Relaxed structures from a DFT study of a Si vacancy near the interface of Al2O3 on 4H-SiC(0001)

They can include metastable forms and reference structures, such as a clean host or a free molecule. Learned potentials proposed many of the starting structures, and made any amorphous part.

A periodic cell (Al50C75H4O81Si74, charge -3, net moment 1 μB), relaxed in r2SCAN:
284
Lattice="11.0974 0 0 -0.4268 11.0892 0 0.2194 0.2714 24.2736" pbc="T T T"
C 8.21 0.739 0.138
C 4.327 4.334 0.1
C 6.562 6.606 0.143
C 10.371 3.063 0.24
C 7.346 3.689 0.228
C 0.559 8.197 0.157
C 8.815 8.874 0.203
C 0.136 0.065 0.313
C 5.212 1.426 0.317
C 5.707 9.496 0.322
C 2.264 2.275 0.366
C 1.36 5.231 0.395
C 9.524 5.955 0.418
C 3.622 7.481 0.355
Si 4.798 6.06 0.651
Si 7.076 8.374 0.731
Si 6.498 0.153 0.838
Si 8.635 2.475 0.799
Si 5.63 3.195 0.832
Si 0.504 1.822 0.897
Si 7.775 5.419 0.872
Si 1.842 7.028 0.869
Si 9.056 10.647 0.877
Si 3.544 0.977 1.022
Si 2.691 4.013 0.991
Si 10.01 7.68 0.972
Si 0.965 9.859 0.969
Si 10.761 4.731 1.068
C 2.804 10.224 1.184
Si 4.781 8.35 1.783
C 3.512 9.573 2.44
C 4.695 6.279 2.528
C 6.908 8.471 2.585
C 6.432 0.324 2.747
C 8.592 2.533 2.733
C 5.591 3.317 2.741
C 0.475 1.835 2.793
C 2.61 4.089 2.84
C 7.724 5.493 2.758
C 1.736 7.026 2.773
C 9.861 7.724 2.83
C 8.974 10.684 2.772
C 3.442 1.193 2.877
C 10.712 4.766 2.893
C 0.784 9.96 2.855
Si 5.974 5.111 3.325
Si 7.249 10.139 3.346
Si 1.731 0.6 3.435
Si 9.849 1.314 3.398
Si 6.868 2.058 3.361
Si 3.899 2.874 3.447
Si 8.977 4.262 3.421
Si 3.077 5.849 3.361
Si 8.08 7.247 3.366
Si 2.111 8.762 3.412
Si 10.22 9.461 3.447
Si 4.282 10.997 3.401
Si 0.912 3.547 3.46
Si 0.048 6.515 3.455
C 1.735 0.593 5.327
C 9.848 1.326 5.307
C 6.859 2.067 5.279
C 3.886 2.831 5.335
C 0.9 3.545 5.342
C 8.986 4.277 5.316
C 5.992 5.051 5.257
C 3.037 5.789 5.284
C 0.039 6.508 5.339
C 8.128 7.246 5.283
C 2.169 8.732 5.305
C 10.258 9.463 5.335
C 7.279 10.182 5.27
C 4.293 10.937 5.293
C 5.139 7.999 5.383
Si 6.433 0.325 5.89
Si 3.453 1.086 5.919
Si 0.459 1.818 5.938
Si 8.556 2.554 5.919
Si 5.596 3.33 5.904
Si 2.614 4.07 5.929
Si 10.701 4.778 5.935
Si 7.695 5.531 5.897
Si 4.741 6.327 5.896
Si 1.759 7.004 5.924
Si 9.826 7.736 5.925
Si 6.799 8.46 5.892
Si 3.91 9.184 5.905
Si 0.884 9.948 5.929
Si 8.969 10.683 5.918
C 6.427 0.331 7.797
C 3.447 1.086 7.815
C 0.462 1.814 7.829
C 8.554 2.555 7.821
C 5.597 3.311 7.81
C 2.6 4.047 7.829
C 10.7 4.773 7.831
C 7.715 5.525 7.805
C 4.728 6.247 7.833
C 1.746 6.99 7.828
C 9.845 7.738 7.817
C 6.869 8.476 7.829
C 3.858 9.229 7.844
C 0.887 9.943 7.826
C 8.985 10.695 7.817
Si 8.12 0.822 8.435
Si 5.162 1.578 8.415
Si 2.177 2.318 8.44
Si 10.266 3.039 8.434
Si 4.314 4.539 8.444
Si 9.417 6.022 8.445
Si 3.457 7.492 8.449
Si 0.457 8.213 8.448
Si 8.555 8.964 8.448
Si 10.702 11.167 8.436
Si 7.294 3.818 8.451
Si 1.315 5.266 8.456
Si 6.436 6.752 8.452
Si 5.578 9.693 8.454
Si 2.592 10.451 8.456
C 8.105 0.814 10.343
C 5.16 1.585 10.3
C 10.255 3.021 10.322
C 9.437 6.032 10.33
C 8.562 8.97 10.339
C 10.71 11.152 10.331
C 2.18 2.316 10.361
C 7.305 3.829 10.386
C 4.311 4.517 10.354
C 1.31 5.24 10.375
C 6.449 6.737 10.357
C 3.439 7.479 10.364
C 0.466 8.2 10.357
C 5.574 9.695 10.386
C 2.588 10.462 10.372
Si 0.458 1.797 10.904
Si 8.542 2.534 10.897
Si 5.602 3.297 10.932
Si 8.983 10.685 10.918
Si 6.392 0.336 10.98
Si 3.469 1.097 10.954
Si 2.608 4.035 10.95
Si 10.671 4.758 10.951
Si 7.764 5.575 11.045
Si 4.745 6.253 10.952
Si 1.737 6.956 10.968
Si 9.842 7.754 10.973
Si 6.859 8.456 11.013
Si 3.863 9.203 10.96
Si 0.891 9.919 10.965
H 0.486 1.753 12.382
H 4.705 6.222 12.448
O 10.555 4.672 12.539
O 6.187 0.429 12.628
O 3.611 1.18 12.636
O 8.435 2.457 12.567
O 5.59 3.203 12.613
O 2.759 4.034 12.641
O 1.811 6.904 12.637
O 9.734 7.914 12.636
O 6.901 8.319 12.619
O 3.753 9.295 12.62
O 0.879 9.722 12.618
O 9.063 10.752 12.561
O 7.975 5.731 12.684
Al 4.25 10.872 13.501
Al 3.993 2.897 13.561
Al 8.087 7.439 13.584
Al 6.888 2.318 13.723
Al 9.333 4.098 13.668
Al 2.02 8.503 13.672
Al 10.144 9.434 13.716
Al 9.558 1.049 13.771
Al 2.546 5.422 13.937
O 10.313 2.623 14.167
O 10.459 11.118 14.449
O 7.953 1.021 14.614
O 5.076 1.891 14.635
O 7.709 3.754 14.578
O 2.726 10.147 14.612
O 2.885 7.077 14.719
O 8.685 8.896 14.656
O 3.913 4.367 14.751
O 0.482 8.777 14.782
O 2.011 1.662 14.888
Al 1.089 11.024 14.87
O 1.25 4.552 14.956
Al 0.701 2.802 15.076
O 9.736 5.225 15.057
O 5.18 10.425 15.12
O 7.588 6.818 15.265
Al 7.888 5.122 15.726
Al 6.687 11.164 15.796
Al 0.118 5.502 15.965
Al 3.86 9.59 16.065
Al 4.702 1.366 16.271
Al 8.118 8.379 16.28
Al 4.424 4.373 16.44
Al 2.876 7.159 16.483
O 0.992 6.883 16.602
Al 0.391 8.61 16.619
O 0.614 10.639 16.623
O 10.992 2.402 16.668
O 6.212 4.336 16.727
O 4.569 7.988 16.756
O 6.366 1.355 16.872
O 2.347 8.866 16.863
O 7.408 10.034 16.921
O 3.487 11.082 17.035
O 4.036 2.757 17.183
O 9.716 8.457 17.162
O 8.809 5.057 17.311
O 3.239 5.519 17.261
Al 0.27 0.919 17.528
O 0.293 4.727 17.617
Al 6.847 2.897 17.651
Al 9.983 3.584 17.746
O 7.23 7.492 17.79
Al 1.952 10.422 17.889
O 8.524 2.555 17.971
Al 5.436 7.761 18.325
O 1.866 1.077 18.354
Al 1.839 5.173 18.391
Al 8.554 6.449 18.387
O 9.714 11.288 18.544
Al 3.264 2.104 18.647
O 0.643 8.97 18.592
Al 7.167 10.276 18.719
O 5.583 9.525 18.9
Al 9.982 8.963 19.006
O 2.309 3.56 19.177
O 10.487 2.76 19.306
O 6.21 3.342 19.321
Al 9.14 1.454 19.39
O 5.532 6.2 19.432
O 9.789 7.182 19.41
O 7.383 0.795 19.536
O 4.585 1.114 19.534
O 3.752 7.818 19.521
O 2.64 10.021 19.456
O 1.634 6.397 19.671
Al 1.999 8.29 19.683
O 8.329 9.368 19.669
O 8.228 5.365 19.77
Al 4.294 10.372 19.772
Al 6.585 4.937 19.971
Al 0.897 2.962 20.113
Al 5.933 1.979 20.45
Al 4.435 6.788 20.745
Al 9.412 6.222 20.934
O 1.365 1.502 20.984
O 10.47 9.633 21.002
O 9.546 1.024 21.18
O 0.672 4.272 21.215
Al 11.15 0.297 21.512
O 4.364 2.649 21.504
Al 1.475 5.916 21.452
O 1.792 8.468 21.512
Al 8.537 9.154 21.468
O 4.448 10.081 21.498
O 3.394 5.562 21.564
O 8.221 7.358 21.642
O 10.941 6.807 21.738
O 7.178 2.24 21.811
O 6.498 5.001 21.774
O 5.583 7.669 21.783
Al 2.88 1.585 22.001
O 7.176 10.2 22.032
O 9.252 4.637 22.051
Al 8.205 0.795 22.412
Al 0.096 8.473 22.446
Al 2.919 9.57 22.378
Al 6.839 6.684 22.497
Al 7.687 3.851 22.56
Al 3.923 4.106 22.572
Al 5.564 9.336 22.706
O 2.421 11.154 22.722
Al 10.869 4.246 22.781
O 9.471 9.085 23.064
O 0.215 0.392 23.176
O 2.571 2.884 23.162
O 1.252 5.338 23.235
O 3.845 8.512 23.396
H 5.35 1.696 23.498
H 9.787 6.293 23.605

A periodic cell (Al50C75H4O81Si74, charge -4), relaxed in r2SCAN:
284
Lattice="11.0974 0 0 -0.4268 11.0892 0 0.2194 0.2714 24.2736" pbc="T T T"
C 5.682 9.636 0.089
C 8.188 0.79 0.172
C 4.269 4.399 0.172
C 6.47 6.643 0.19
C 0.471 8.201 0.232
Si 3.919 9.106 0.203
C 0.035 0.11 0.346
C 5.154 1.478 0.338
C 10.329 3.099 0.271
C 7.297 3.722 0.279
C 8.683 8.887 0.291
C 2.205 2.295 0.407
C 1.304 5.239 0.442
C 9.457 5.974 0.471
C 3.486 7.396 0.461
Si 6.479 0.225 0.805
Si 8.599 2.508 0.838
Si 4.748 6.144 0.832
Si 6.873 8.393 0.805
Si 0.445 1.846 0.941
Si 5.577 3.238 0.873
Si 7.704 5.452 0.915
Si 1.772 7.016 0.914
Si 8.982 10.66 0.935
Si 3.485 1.016 1.05
Si 2.645 4.03 1.045
Si 9.91 7.696 1.041
Si 0.879 9.891 0.961
C 2.745 10.248 1.012
Si 10.707 4.748 1.109
C 3.382 9.62 2.345
C 7.012 8.461 2.63
C 6.417 0.279 2.735
C 4.701 6.012 2.665
C 0.444 1.819 2.833
C 8.571 2.516 2.773
C 5.585 3.247 2.789
C 7.713 5.464 2.809
C 1.718 6.976 2.823
C 0.737 9.947 2.848
C 8.942 10.676 2.825
C 3.417 1.164 2.892
C 2.571 4.043 2.893
C 10.692 4.745 2.936
C 9.864 7.691 2.893
Si 4.264 10.92 3.345
Si 1.707 0.569 3.442
Si 9.825 1.294 3.43
Si 6.852 2 3.38
Si 5.996 5.015 3.412
Si 3.068 5.795 3.424
Si 8.081 7.218 3.401
Si 2.1 8.734 3.366
Si 7.221 10.098 3.376
Si 3.882 2.837 3.476
Si 0.885 3.517 3.496
Si 8.962 4.238 3.455
Si 0.042 6.484 3.501
Si 10.192 9.44 3.472
C 1.721 0.555 5.341
C 9.835 1.291 5.341
C 6.848 2.014 5.308
C 5.998 4.988 5.329
C 3.022 5.741 5.339
C 8.117 7.206 5.326
C 2.162 8.698 5.295
C 7.264 10.141 5.305
C 4.281 10.88 5.274
C 3.876 2.787 5.368
C 0.886 3.508 5.38
C 8.977 4.239 5.356
C 0.028 6.471 5.384
C 5.128 7.943 5.44
C 10.246 9.429 5.364
Si 6.415 0.274 5.902
Si 3.447 1.034 5.917
Si 8.543 2.514 5.946
Si 5.589 3.274 5.941
Si 7.692 5.49 5.941
Si 4.736 6.271 5.927
Si 1.753 6.972 5.942
Si 6.788 8.417 5.92
Si 3.898 9.138 5.907
Si 0.878 9.908 5.933
Si 8.955 10.646 5.941
Si 0.447 1.778 5.956
Si 2.603 4.025 5.96
Si 10.691 4.741 5.967
Si 9.815 7.701 5.954
C 6.417 0.284 7.823
C 3.444 1.037 7.827
C 0.456 1.77 7.85
C 5.592 3.26 7.848
C 7.713 5.483 7.85
C 0.884 9.901 7.839
C 8.978 10.652 7.845
C 8.546 2.513 7.854
C 2.596 4.001 7.862
C 10.696 4.733 7.862
C 4.727 6.199 7.875
C 1.745 6.954 7.855
C 9.841 7.7 7.851
C 6.863 8.433 7.869
C 3.854 9.188 7.864
Si 5.156 1.53 8.438
Si 10.698 11.124 8.449
Si 8.113 0.777 8.456
Si 2.173 2.27 8.451
Si 10.263 2.997 8.453
Si 7.287 3.774 8.484
Si 4.312 4.491 8.475
Si 1.313 5.226 8.475
Si 9.415 5.981 8.473
Si 6.433 6.709 8.488
Si 3.459 7.452 8.471
Si 0.457 8.175 8.466
Si 8.55 8.923 8.477
Si 5.571 9.649 8.483
Si 2.59 10.404 8.466
C 5.159 1.537 10.324
C 10.258 2.979 10.341
C 10.711 11.109 10.347
C 8.108 0.77 10.372
C 2.179 2.268 10.371
C 7.3 3.783 10.423
C 4.313 4.47 10.389
C 1.313 5.199 10.396
C 9.441 5.989 10.357
C 6.451 6.695 10.401
C 3.446 7.443 10.394
C 0.473 8.16 10.379
C 8.566 8.928 10.372
C 5.575 9.653 10.433
C 2.589 10.415 10.384
Si 0.46 1.754 10.917
Si 8.548 2.492 10.911
Si 8.991 10.643 10.947
Si 6.396 0.298 11.008
Si 3.465 1.047 10.955
Si 5.596 3.245 10.973
Si 2.607 3.985 10.963
Si 10.676 4.715 10.971
Si 4.743 6.208 10.98
Si 1.744 6.914 10.982
Si 9.852 7.71 10.988
Si 3.861 9.169 11
Si 0.897 9.883 10.974
Si 7.77 5.529 11.073
Si 6.868 8.412 11.054
H 0.484 1.71 12.396
H 4.69 6.174 12.479
O 3.591 1.124 12.627
O 8.457 2.425 12.582
O 2.746 3.974 12.65
O 10.563 4.62 12.558
O 9.774 7.862 12.65
O 0.903 9.705 12.636
O 9.103 10.713 12.592
O 6.216 0.423 12.662
O 5.576 3.122 12.659
O 8.001 5.675 12.713
O 1.842 6.861 12.653
O 6.937 8.273 12.66
O 3.73 9.279 12.67
Al 3.936 2.799 13.59
Al 8.13 7.386 13.614
Al 4.275 10.927 13.588
Al 6.925 2.252 13.7
Al 9.315 4.065 13.673
Al 2.113 8.481 13.654
Al 10.214 9.386 13.715
Al 9.599 1.001 13.812
Al 2.597 5.4 13.911
O 10.318 2.592 14.199
O 10.506 11.071 14.491
O 7.98 0.98 14.629
O 4.967 1.692 14.636
O 7.694 3.71 14.585
O 3.951 4.322 14.719
O 2.957 7.061 14.708
O 8.785 8.814 14.674
O 2.796 10.17 14.695
O 2.047 1.667 14.819
O 0.576 8.726 14.767
O 1.277 4.557 14.919
Al 1.151 11.019 14.864
Al 0.735 2.802 15.057
O 9.731 5.19 15.06
O 5.248 10.358 15.165
O 7.606 6.776 15.291
Al 7.856 5.065 15.76
Al 6.726 11.142 15.837
Al 0.134 5.518 15.896
Al 3.949 9.529 16.107
Al 4.692 1.296 16.334
Al 8.203 8.339 16.297
Al 4.444 4.317 16.41
Al 2.977 7.115 16.468
O 1.067 6.855 16.605
Al 0.497 8.605 16.572
O 0.752 10.587 16.625
O 11.118 2.366 16.668
O 4.661 7.929 16.723
O 6.205 4.241 16.776
O 6.353 1.321 16.881
O 2.434 8.804 16.947
O 7.511 9.992 16.895
O 3.911 2.724 17.057
O 3.272 5.478 17.212
O 9.851 8.465 17.161
O 3.636 10.948 17.223
O 8.777 5.039 17.328
Al 0.367 0.868 17.499
O 0.249 4.731 17.509
Al 9.973 3.565 17.66
O 8.574 2.488 17.799
Al 6.871 2.803 17.767
O 7.315 7.499 17.81
Al 2.028 10.356 18.02
Al 1.791 5.195 18.255
Al 5.493 7.734 18.321
O 1.929 0.986 18.393
Al 8.573 6.396 18.439
O 9.833 11.264 18.516
Al 3.161 2.22 18.581
O 0.782 9.024 18.689
Al 7.309 10.208 18.696
O 5.661 9.517 18.864
Al 10.075 8.904 18.983
O 2.198 3.626 19.077
O 4.535 1.397 19.32
Al 9.229 1.421 19.342
O 10.417 2.865 19.261
O 3.777 7.692 19.348
O 7.553 0.736 19.355
O 6.298 3.277 19.446
O 5.611 6.195 19.447
O 9.851 7.141 19.414
Al 4.519 10.746 19.478
O 1.578 6.325 19.585
Al 2.05 8.05 19.568
O 8.476 9.338 19.668
O 2.886 10.015 19.732
O 8.246 5.36 19.827
Al 6.608 4.903 20.042
Al 0.781 3.179 20.089
Al 5.812 1.908 20.673
Al 4.467 6.814 20.718
O 1.296 1.777 20.932
Al 9.384 6.241 20.997
O 9.704 1.066 21.121
O 5.082 11.177 21.128
O 0.608 4.446 21.219
O 10.586 9.641 21.154
O 1.903 8.155 21.385
O 4.295 2.692 21.55
O 3.4 5.608 21.548
Al 1.472 6.077 21.487
Al 8.659 9.198 21.485
Al 0.272 0.353 21.58
O 8.186 7.419 21.644
Al 2.688 9.731 21.581
O 5.532 7.877 21.69
O 6.463 5.102 21.829
O 10.884 6.862 21.812
Al 2.775 1.681 21.928
O 7.253 2.307 21.85
O 7.399 10.348 21.942
O 9.227 4.696 22.12
O 1.834 11.1 22.133
Al 5.692 9.871 22.345
Al 8.414 0.922 22.406
Al 6.741 6.862 22.521
Al 7.653 3.93 22.616
Al 3.87 4.18 22.632
Al -0.009 8.467 22.603
O 3.935 9.582 22.726
Al 10.857 4.312 22.813
O 11.043 0.569 23.236
O 2.531 2.868 23.202
O 9.413 9.069 23.156
O 1.261 5.359 23.264
H 5.3 1.752 23.518
H 9.717 6.313 23.66

A periodic cell (Al50C75H4O81Si74, charge +1, net moment 1 μB), relaxed in r2SCAN:
284
Lattice="11.0974 0 0 -0.4268 11.0892 0 0.2194 0.2714 24.2736" pbc="T T T"
C 8.181 0.83 0.116
C 10.344 3.147 0.194
C 7.336 3.794 0.187
C 4.314 4.544 0.225
C 6.492 6.717 0.222
C 0.447 8.291 0.166
C 0.033 0.138 0.292
C 5.187 1.586 0.332
C 8.64 8.949 0.33
C 5.583 9.694 0.325
C 2.225 2.436 0.368
C 1.311 5.331 0.36
C 9.477 6.037 0.406
C 2.567 10.603 0.351
C 3.469 7.663 0.464
Si 6.506 0.33 0.826
Si 0.466 1.899 0.843
Si 8.623 2.561 0.764
Si 5.637 3.34 0.851
Si 7.751 5.495 0.883
Si 4.793 6.297 0.862
Si 1.705 7.103 0.855
Si 6.852 8.426 0.899
Si 0.86 9.975 0.88
Si 8.983 10.72 0.874
Si 3.49 1.188 0.993
Si 2.658 4.149 0.994
Si 10.726 4.801 1.033
Si 9.92 7.751 0.978
Si 3.906 9.4 1.07
C 6.471 0.316 2.732
C 8.614 2.54 2.707
C 3.464 1.138 2.827
C 0.494 1.842 2.751
C 5.63 3.31 2.753
C 2.662 4.113 2.843
C 7.772 5.484 2.775
C 4.866 6.398 2.838
C 1.796 7.033 2.761
C 9.902 7.732 2.836
C 6.768 8.347 2.849
C 0.908 9.984 2.768
C 8.984 10.66 2.769
C 10.75 4.78 2.865
Si 4.318 10.964 3.34
Si 1.754 0.62 3.411
Si 9.866 1.316 3.385
Si 6.908 2.056 3.374
Si 3.94 2.855 3.44
Si 0.942 3.557 3.447
Si 9.029 4.249 3.42
Si 6.077 5.022 3.415
Si 3.121 5.846 3.443
Si 8.182 7.195 3.429
Si 2.089 8.732 3.425
Si 10.282 9.461 3.427
Si 7.267 10.132 3.414
Si 0.078 6.508 3.463
C 5.496 7.676 3.525
C 5.267 7.893 5.081
C 4.341 10.89 5.228
C 1.775 0.576 5.29
C 9.891 1.31 5.283
C 6.907 2.034 5.272
C 3.932 2.793 5.313
C 0.941 3.524 5.321
C 9.04 4.249 5.306
C 6.069 4.986 5.297
C 3.078 5.758 5.316
C 0.094 6.483 5.329
C 8.21 7.201 5.306
C 2.222 8.704 5.266
C 10.323 9.447 5.303
C 7.331 10.163 5.29
Si 3.965 9.153 5.829
Si 6.482 0.304 5.894
Si 3.49 1.054 5.899
Si 0.498 1.8 5.93
Si 8.606 2.529 5.925
Si 5.645 3.271 5.928
Si 2.647 4.022 5.938
Si 10.749 4.748 5.942
Si 7.769 5.483 5.937
Si 4.8 6.223 5.904
Si 1.798 6.963 5.944
Si 9.902 7.714 5.936
Si 6.92 8.428 5.895
Si 0.93 9.946 5.923
Si 9.034 10.675 5.919
C 3.938 9.16 7.746
C 6.465 0.299 7.776
C 3.498 1.043 7.779
C 0.507 1.782 7.807
C 8.599 2.523 7.809
C 5.641 3.272 7.806
C 2.645 4.008 7.816
C 10.746 4.74 7.819
C 7.769 5.486 7.811
C 4.785 6.232 7.791
C 1.79 6.96 7.817
C 9.895 7.709 7.803
C 6.894 8.431 7.781
C 0.941 9.908 7.795
C 9.034 10.664 7.796
Si 8.164 0.792 8.429
Si 5.203 1.542 8.416
Si 2.221 2.276 8.433
Si 10.31 3.005 8.436
Si 4.358 4.501 8.434
Si 9.47 5.987 8.45
Si 6.489 6.71 8.449
Si 3.502 7.452 8.435
Si 0.501 8.183 8.445
Si 8.602 8.933 8.427
Si 5.626 9.662 8.434
Si 2.651 10.406 8.414
Si -0.346 11.138 8.429
Si 7.34 3.777 8.462
Si 1.356 5.226 8.456
C 8.14 0.779 10.323
C 5.197 1.549 10.285
C 2.223 2.275 10.339
C 10.295 2.983 10.312
C 4.351 4.49 10.33
C 9.479 5.996 10.319
C 6.486 6.703 10.329
C 3.48 7.446 10.332
C 0.502 8.164 10.331
C 8.591 8.934 10.301
C 5.609 9.657 10.341
C 2.639 10.415 10.321
C 10.752 11.115 10.31
C 7.343 3.791 10.377
C 1.347 5.203 10.358
Si 3.508 1.055 10.938
Si 0.5 1.76 10.9
Si 8.58 2.496 10.898
Si 5.639 3.262 10.924
Si 2.646 3.999 10.938
Si 4.785 6.223 10.942
Si 1.772 6.922 10.949
Si 3.905 9.166 10.944
Si 0.935 9.88 10.94
Si 9.018 10.65 10.896
Si 6.426 0.295 10.97
Si 10.707 4.72 10.951
Si 7.801 5.539 11.032
Si 9.875 7.719 10.952
Si 6.891 8.422 10.985
H 0.53 1.719 12.376
H 4.75 6.2 12.432
O 10.578 4.627 12.534
O 9.084 10.717 12.533
O 6.204 0.366 12.608
O 3.635 1.132 12.618
O 8.464 2.416 12.562
O 5.612 3.165 12.596
O 2.783 3.993 12.618
O 1.833 6.87 12.606
O 9.749 7.888 12.603
O 6.916 8.29 12.583
O 3.796 9.262 12.591
O 0.921 9.686 12.581
O 7.991 5.704 12.66
Al 8.099 7.402 13.548
Al 4.26 10.824 13.476
Al 4.018 2.859 13.553
Al 6.897 2.296 13.732
Al 9.359 4.04 13.666
Al 1.995 8.447 13.659
Al 10.138 9.412 13.676
Al 9.565 1.01 13.764
Al 2.543 5.358 13.941
O 10.329 2.574 14.181
O 10.471 11.079 14.422
O 7.957 0.984 14.606
O 5.112 1.873 14.633
O 7.719 3.718 14.572
O 8.675 8.881 14.607
O 2.712 10.086 14.593
O 3.917 4.321 14.729
O 2.852 7.019 14.716
O 0.449 8.723 14.727
O 2.037 1.607 14.903
Al 1.088 10.986 14.871
O 1.252 4.484 14.964
O 9.733 5.181 15.045
Al 0.714 2.729 15.099
O 5.132 10.432 15.141
O 7.612 6.783 15.23
Al 7.921 5.087 15.703
Al 6.671 11.144 15.779
Al 0.106 5.429 15.961
Al 3.796 9.549 16.051
Al 8.128 8.346 16.209
Al 4.708 1.287 16.253
Al 4.407 4.304 16.419
Al 2.799 7.093 16.475
Al 0.332 8.565 16.535
O 0.918 6.838 16.59
O 0.589 10.578 16.619
O 10.995 2.294 16.696
O 6.192 4.316 16.751
O 4.498 7.958 16.793
O 2.256 8.797 16.807
O 6.373 1.327 16.906
O 7.334 9.971 16.9
O 4.001 2.679 17.144
O 9.685 8.463 17.129
O 3.468 11.015 17.079
O 3.22 5.458 17.235
O 8.828 4.972 17.316
Al 0.256 0.817 17.581
O 0.302 4.646 17.615
Al 6.844 2.903 17.687
O 7.258 7.394 17.695
Al 10.023 3.488 17.771
Al 1.915 10.259 17.904
O 8.518 2.534 18.093
Al 5.601 7.758 18.159
Al 8.567 6.382 18.347
Al 1.849 5.088 18.373
O 1.851 0.896 18.466
Al 3.223 2.012 18.591
O 9.647 11.164 18.568
O 0.52 9.071 18.698
Al 7.065 10.297 18.673
O 5.518 9.43 18.899
Al 9.817 9.04 18.96
O 2.323 3.472 19.172
O 10.589 2.619 19.316
O 6.116 3.418 19.344
O 2.82 9.556 19.297
Al 9.154 1.404 19.44
O 9.757 7.185 19.362
O 4.53 1.097 19.548
O 5.233 6.477 19.497
O 7.315 0.782 19.581
O 1.723 6.405 19.572
O 8.108 9.276 19.605
Al 4.27 10.391 19.687
O 8.028 5.489 19.773
Al 6.368 5.089 19.942
Al 1.607 8.336 19.925
Al 0.97 2.882 20.185
Al 5.945 1.997 20.443
Al 9.398 6.32 20.899
Al 4.277 6.874 21.01
O 10.06 9.579 20.999
O 1.523 1.428 21.108
O 9.628 1.004 21.197
O 0.714 4.294 21.183
O 2.777 7.781 21.25
Al 1.603 5.953 21.409
Al 8.354 9.168 21.419
O 4.341 10.14 21.44
O 1.206 9.59 21.503
Al 10.84 11.204 21.461
O 4.501 2.551 21.632
O 3.476 5.376 21.562
O -0.021 7.018 21.616
O 8.182 7.371 21.681
O 7.264 2.324 21.772
O 6.394 5.085 21.794
O 5.558 7.784 21.861
O 9.276 4.758 21.995
O 7.081 10.298 22.034
Al 3.02 1.535 22.129
Al 2.82 9.436 22.202
Al 8.255 0.869 22.373
Al 7.695 3.952 22.482
Al 10.966 8.66 22.482
Al 4.069 4.094 22.632
Al 6.792 6.75 22.553
Al 5.528 9.489 22.639
Al 10.885 4.308 22.715
O 2.761 11.103 23.115
O 2.665 2.928 23.174
O 1.23 5.41 23.205
O 9.22 9.09 23.171
O -0.188 11.332 23.153
O 3.772 8.57 23.422
H 5.393 1.826 23.512
H 9.738 6.357 23.592
